Calculations on ordered Sn₀.₁₂₅Si₀.₈₇₅ (P4̄3m) (ε_[110] = +1.5%, uniaxial) with DFT-PBEsol yield a cell volume per atom of 21.8 A^3/atom.